DFT results

When aluminum antimonate (AlSbO4) (I4_1md) is calculated with HSE06, the calculated band gap is 3.5 eV.

We ran r²SCAN+D4 on YCuI4 (C2/m) and found that its calculated band gap is 1.8 eV.